DFT results

At the DFT (PBEsol) level, a slab cut parallel to the (100) plane of Ir-Co-Zn compound Ir₂CoZn (about 9 Å thick, with manganese in place of the outermost cobalt) (remark: doubtful) shows an average nearest-neighbor distance of 2.572 Å, a separation of the outermost nuclei along the surface normal of 7.659 Å and a substituent–host nearest-neighbor distance in the film of 2.558 Å.